DFT results

At the hybrid DFT (HSE06) level, Mn on Ga's site next to Sn on Ga's site in wurtzite GaN (P63mc) (charge 0, spin 5/2, about C1 symmetry, nucleus: N with 2 Ga at 1.92 to 1.93 Å, 1 Sn at 2.00 Å and 1 Mn at 2.09 Å, 2.09 Å from the atom with the most spin) shows a ¹⁴N principal hyperfine coupling constant (smallest in magnitude) of 1.39 MHz, a principal component of A(¹⁴N) with the second-largest magnitude of 1.51 MHz, a ¹⁴N hyperfine A-tensor eigenvalue with the largest absolute value of 2.51 MHz and a core-polarization contribution to the ¹⁴N isotropic hyperfine coupling constant of -0.25 MHz.

According to hybrid DFT (HSE06), N on B's site in BN (F-43m) (charge +1, spin 1/2, about C3v symmetry, nucleus: N with 3 B at 1.51 Å, with the most spin) has a ¹⁴N principal hyperfine coupling constant (smallest in magnitude) of 42.1 MHz, a principal component of A(¹⁴N) with the second-largest magnitude of 42.1 MHz, a ¹⁴N hyperfine A-tensor eigenvalue with the largest absolute value of 139 MHz and a core-polarization contribution to the ¹⁴N isotropic hyperfine coupling constant of -31.8 MHz.

According to hybrid DFT (HSE06), Os(Al) in 2H-AlN (charge -2, spin 3/2, about C3v symmetry, nucleus: N with 4 Al at 1.87 to 1.91 Å, 3.51 Å from the atom with the most spin, mean of 6 alike) has a ¹⁴N principal hyperfine coupling constant (smallest in magnitude) of 1.23 MHz, a principal component of A(¹⁴N) with the second-largest magnitude of 1.27 MHz, a ¹⁴N hyperfine A-tensor eigenvalue with the largest absolute value of 2.12 MHz and a core-polarization contribution to the ¹⁴N isotropic hyperfine coupling constant of -0.17 MHz.

According to hybrid DFT (HSE06), Ga on Mg's site next to N on O's site in MgO (Fm-3m) (charge -1, spin 1/2, about C4v symmetry, nucleus: N with 1 Ga at 1.90 Å and 5 Mg at 2.08 to 2.10 Å, part of the defect, 1.9 Å from the atom with the most spin) (remark: this charge is never the stable one) has a ¹⁴N principal hyperfine coupling constant (smallest in magnitude) of 23.9 MHz, a principal component of A(¹⁴N) with the second-largest magnitude of 23.9 MHz, a ¹⁴N hyperfine A-tensor eigenvalue with the largest absolute value of 34.5 MHz and a core-polarization contribution to the ¹⁴N isotropic hyperfine coupling constant of -2.80 MHz.